r2SCAN+rVV10 with independent particles and HSE06's gap, where absorption reaches 1 per μm run on Rb2RhCl4F (P4/mmm) (remark: by direct transitions alone, 1.32 eV above the indirect gap) finished: absorption onset (α = 1 μm⁻¹) = 3.48 eV
r2SCAN+rVV10 with independent particles and HSE06's gap, where absorption reaches 1 per μm run on tellurium monoiodide (TeI) (C2/m) (remark: by direct transitions alone, 0.33 eV above the indirect gap) finished: absorption onset (α = 1 μm⁻¹) = 1.19 eV
r2SCAN with independent particles and HSE06's gap, where absorption reaches 1 per μm run on karrooite (magnesium dititanate) (Cmcm) (remark: by direct transitions alone, 0.14 eV above the indirect gap) finished: absorption onset (α = 1 μm⁻¹) = 4.62 eV
r2SCAN with independent particles and HSE06's gap, where absorption reaches 1 per μm run on sodium antimonite (NaSbO2) (C2/c) (remark: by direct transitions alone, 0.41 eV above the indirect gap) finished: absorption onset (α = 1 μm⁻¹) = 2.73 eV
r2SCAN+rVV10 with independent particles and HSE06's gap, where absorption reaches 1 per μm run on beta-indium(I) chloride, gap: HSE06, wavelength: 589, thickness: 500 (remark: by direct transitions alone, 0.09 eV above the indirect gap) finished: absorption onset (α = 1 μm⁻¹) = 2.41 eV
r2SCAN+rVV10 with independent particles and HSE06's gap, where absorption reaches 1 per μm run on K4ZnP2 (R-3m) (remark: by direct transitions alone, 0.79 eV above the indirect gap) finished: absorption onset (α = 1 μm⁻¹) = 2.47 eV
r2SCAN with independent particles and HSE06's gap, where absorption reaches 1 per μm run on triclinic silver dimolybdate (remark: by direct transitions alone, 0.10 eV above the indirect gap) finished: absorption onset (α = 1 μm⁻¹) = 3.19 eV
r2SCAN+rVV10 with independent particles and HSE06's gap, where absorption reaches 1 per μm run on SeBr2Cl2 (P2/c) (remark: by direct transitions alone, 0.06 eV above the indirect gap) finished: absorption onset (α = 1 μm⁻¹) = 2.98 eV
r2SCAN with independent particles and G0W0's gap, where absorption reaches 1 per μm run on CaAl2Se4 (Cccm) (remark: by direct transitions alone, 0.24 eV above the indirect gap) finished: absorption onset (α = 1 μm⁻¹) = 4.78 eV
r2SCAN with independent particles and HSE06's gap, where absorption reaches 1 per μm run on Li2AlO2F (P-3m1), gap: HSE06, wavelength: 589, thickness: 500 finished: absorption onset (α = 1 μm⁻¹) = 8.74 eV
r2SCAN+rVV10 with independent particles and HSE06's gap, where absorption reaches 1 per μm run on Sr2CuSbBr2 (R3m) (remark: by direct transitions alone, 0.61 eV above the indirect gap) finished: absorption onset (α = 1 μm⁻¹) = 2.07 eV
r2SCAN with independent particles and optB86b-vdW's gap, where absorption reaches 1 per μm run on tin monoxide (SnO) (P2_13) (remark: by direct transitions alone, 0.03 eV above the indirect gap) finished: absorption onset (α = 1 μm⁻¹) = 2.12 eV